[optB88-vdW on rev-vdW-DF2 geometries] bare wurtzite ZnO(10-10), ordered monolayer of the thiol C4H10S (R-SH → RS* + H*, R = butyl, H* on a surface anion), 4.47 molecules per nm², 3 per cell (remark: not checked against measurements): average reaction energy per adsorbate (uncoated surface and gas as reference, negative = favourable) = -2.20 eV
[r²SCAN+rVV10 on rev-vdW-DF2 geometries] bare Cu(111) substrate, ordered monolayer of the carboxylic acid C7H6O2 (R-COOH → RCOO* + ½ H2, R = phenyl), 3.64 molecules per nm², 1 per cell (remark: not checked against measurements): average reaction energy per adsorbate (uncoated surface and gas as reference, negative = favourable) = -1.12 eV, surface work function prior to functionalisation = 4.95 eV
[r²SCAN+rVV10 on rev-vdW-DF2 geometries] α-SiO₂(0001) (quartz) bearing 9.7 geminal Si-OH groups per nm², ordered monolayer of the aminosilane C16H34F3NSi (O-H* + R-SiMe2(NMe2) → O-SiMe2R* + HNMe2, R = 12,12,12-trifluorododecyl), 3.25 molecules per nm², 2 per cell (remark: not checked against measurements): average reaction energy per adsorbate (uncoated surface and gas as reference, negative = favourable) = -1.10 eV
[r²SCAN+rVV10 on rev-vdW-DF2 geometries] α-Al₂O₃(0001) (hydroxylated, 15.3 μ-OH/nm²), ordered monolayer of the silanetriol C11H26O3Si (O-H* + R-Si(OH)3 → O-Si(OH)2R* + H2O, R = undecyl), 5.11 molecules per nm², 1 per cell (remark: not checked against measurements; the silanes aren't cross-linked): average reaction energy per adsorbate (uncoated surface and gas as reference, negative = favourable) = -0.82 eV
[optB88-vdW on rev-vdW-DF2 geometries] pristine (-111) facet of monoclinic-phase ZrO₂, ordered monolayer of the carboxylic acid C9H18O2 (R-COOH → RCOO* + H*, R = octyl, H* on a surface anion), 4.51 molecules per nm², 2 per cell (remark: not checked against measurements): average reaction energy per adsorbate (uncoated surface and gas as reference, negative = favourable) = -2.88 eV
[BEEF-vdW on rev-vdW-DF2 geometries] bare monoclinic HfO2(-111), ordered monolayer of the thiol C6H5F9S (R-SH → RS* + H*, R = 1H,1H,2H,2H-perfluorohexyl, H* on a surface anion), 3.44 molecules per nm², 3 per cell (remark: not checked against measurements; protons moved, so the layer isn't quite the equation's product): average reaction energy per adsorbate (uncoated surface and gas as reference, negative = favourable) = -1.43 eV
[optB88-vdW on rev-vdW-DF2 geometries] H–Si(100)-2×1 (two H per dimer, one on each Si), ordered monolayer of the alkene C20H40 (Si-H* + R-CH=CH2 → Si-CH2CH2R*, R = octadecyl), 3.38 molecules per nm², 2 per cell (remark: not checked against measurements): average reaction energy per adsorbate (uncoated surface and gas as reference, negative = favourable) = -3.53 eV
[optB88-vdW on rev-vdW-DF2 geometries] bare Ru(0001) substrate, ordered monolayer of the amine C6H7N (R-NH2 → RNH2*, R = phenyl), 4.54 molecules per nm², 2 per cell (remark: not checked against measurements; not every molecule is bonded to the surface): average reaction energy per adsorbate (uncoated surface and gas as reference, negative = favourable) = -1.19 eV
[r²SCAN+rVV10 on rev-vdW-DF2 geometries] bare W(110), ordered monolayer of the amine C6H7N (R-NH2 → RNH2*, R = phenyl), 4.72 molecules per nm², 2 per cell (remark: not checked against measurements): average reaction energy per adsorbate (uncoated surface and gas as reference, negative = favourable) = -1.17 eV, surface work function prior to functionalisation = 5.02 eV
[r²SCAN+rVV10 on rev-vdW-DF2 geometries] bare Mo(110) substrate, ordered monolayer of the phosphonic acid C11H25O4P (R-PO(OH)2 → RPO3H* + ½ H2, R = 11-hydroxyundecyl), 4.77 molecules per nm², 1 per cell (remark: not checked against measurements): average reaction energy per adsorbate (uncoated surface and gas as reference, negative = favourable) = -4.05 eV, surface work function prior to functionalisation = 4.76 eV
[rev-vdW-DF2] pristine TiN(100), ordered monolayer of the phosphonic acid C6H7O3P (R-PO(OH)2 → RPO3* + H2, R = phenyl), 4.48 molecules per nm², 2 per cell (remark: not checked against measurements): average reaction energy per adsorbate (uncoated surface and gas as reference, negative = favourable) = -2.93 eV, area-normalized reaction energy with respect to the uncoated substrate and the vapor (negative values favorable) = -13.1 eV/nm², surface work function prior to functionalisation = 3.18 eV
[BEEF-vdW on rev-vdW-DF2 geometries] clean (101) facet of anatase-phase TiO₂, ordered monolayer of the alcohol C12H26O (R-OH → RO* + H*, R = dodecyl, H* on a surface anion), 2.58 molecules per nm², 1 per cell (remark: not checked against measurements; protons moved, so the layer isn't quite the equation's product): average reaction energy per adsorbate (uncoated surface and gas as reference, negative = favourable) = -1.49 eV